Crystal	Space group	System	Functional	Remark	Result
YNi2Cu4	I4/mmm	(101) surface, 11.3 Å film	HSE06	doubtful: it includes the strain energy of another functional's geometry	E_surf 1.61 J/m²
perovskite cadmium metastannate	-	Ge dopant on a Sn site (Ge(Sn)), site fraction 1/8	HSE06	-	substitution energy E_sub 0.42 eV
Sn₅Ag	No. 69	neutral missing Sn atom (V(Sn)) (site 2 of 3), 24-atom supercell, Sn-rich conditions	PBEsol	-	formation enthalpy 0.74 eV
Cs2NH5	Cm	neutral H vacancy (site 1 of 4), 32-atom cell	PBEsol	-	total spin moment m_s of the cell 1 μ_B; highest spin magnetic moment among all atomic sites 0.019 μ_B
GaPdMg (101̄0) surface	No. 189	21.3-Å-thick slab	HSE06	-	calculated E_g 0.00 eV
K2TaNbO6	Cm	Hf substituting for Ta, 1 in 4	optPBE-vdW	doubtful: it includes the strain energy of another functional's geometry	substitution energy E_sub 0.32 eV
Ru₃NbSi₂	No. 123	neutral Ru-on-Si antisite (Ru(Si)), supercell of 24 atoms	HSE06	doubtful	density of electronic states g(E) within roughly 0.4 eV on either side of the Fermi level 0.437 states/eV per atom
SrCO3	P21/m	(010) surface, 10.1 Å film	LDA	-	ionization energy 6.28 eV
Ca₂Sr₃Ba₄ (010) surface	No. 12	6.7-Å-thick slab	vdW-DF3-opt2	doubtful: it includes the strain energy of another functional's geometry	E_surf 0.39 J/m²
zircon gadolinium vanadate	-	Ag dopant on a vanadium site (Ag(V)), site fraction 1/6	PBEsol	-	calculated E_LUMO − E_HOMO 0.240 eV
ordered HfS₁.₅Se₀.₅	No. 6	two-dimensional structure, 1-layer slab	rVV10	-	electron effective mass m* 0.41 m_e
NbO₂I	No. 62	two-dimensional structure, 1-layer slab	HSE06+D3(BJ)	doubtful: it includes the strain energy of another functional's geometry	formation enthalpy -2.16 eV/atom
wurtzite indium nitride	No. 186	Nb dopant on an In site (Nb(In)), site fraction 1/18	MS0	doubtful: it includes the strain energy of another functional's geometry	substitution energy E_sub -1.71 eV
Zn₈S₂TeSe₅	No. 6	-	GW (G0W0@PBE)	-	calculated E_g 1.82 eV
Al₃PdCa₂	No. 166	neutral missing Ca atom (V(Ca)), 24-atom simulation cell, with respect to the elemental phases	MACE-MPA-0 (machine-learned potential)	-	formation enthalpy 2.01 eV
Ni₂Ru₂MoTaSi₆	No. 8	-	MACE-MPA-0 (machine-learned potential)	-	isotropic shear modulus μ (Hill approximation) 39.00 GPa; Hill Young's modulus E_H 108.5 GPa; frequency of the highest optical mode at Γ in the computed cell 313.8 cm-1; ΔH_mix relative to TaRuNiSi₃ (R3m) and MoRuNiSi₃ (R3m) -1.327 meV per atom; Poisson's ratio (Voigt–Reuss–Hill average) 0.391; longitudinal sound velocity v_l (polycrystalline) 5.607 km s⁻¹
Y₂Ge₅ (100) surface	No. 59	9.7-Å-thick slab	vdW-DF-cx	-	density of electronic states g(E) within roughly 0.2 eV on either side of the Fermi level 0.466 states/eV per atom
NaO₃ (sodium ozonide)	No. 44	(010) face, 16.2-Å-thick slab	PBEsol	-	E_surf 0.50 J/m²
Te₄As₃PS₂	No. 8	-	PET-OMAD-S+D3(BJ) (machine-learned potential)	-	bulk modulus B_0 53 GPa
TaFeSr₂O₆ (010) surface	No. 14	8.4-Å-thick slab	r2SCAN	not the ground state	E_surf 1.33 J/m²
hexagonal close-packed ruthenium	-	-	r2SCAN	-	density of electronic states g(E) within roughly 0.4 eV on either side of the Fermi level 0.794 states/eV per atom
TaW3Mo4	Immm	-	r2SCAN+SOC	doubtful: it includes the strain energy of another functional's geometry	formation enthalpy -0.05 eV/atom
Zn₂Pd₃Pt₂ (100) surface	No. 12	4.4-Å-thick slab	HSE06	-	calculated E_g 0.00 eV
Cu2CdSiS2Te2	Fmm2	(110) surface, 8.6 Å film	HSEsol	-	ionization energy 5.89 eV